Simulation summary

compound	space group	system	functional	theoretical band gap [eV]
ordered Zn0.5Mg0.5Se	Pmc2_1	-	DFT (r2SCAN)	2.51
CClN	I4mm	at 4.5 GPa	DD-PBE0	7.82
Cd2Hg2Se3Te	P3m1	-	PBE0	0.80
AlSiGe2C3N	Pm	-	DFT (LDA)	2.16
CsTlIn2ICl3	Pm	keeping the RbTlIn2ICl3 lattice	DFT (LDA)	1.96
YRh2GaGe	P4/nmm	-	hybrid DFT (HSE06)	0.00
KTlCl4	I4_1/a	ε_biax = +4.5% in the (100) plane, all other strains zero	HSE12	4.30
Zn5OTe4	I-4	-	DFT (LDA)	0.64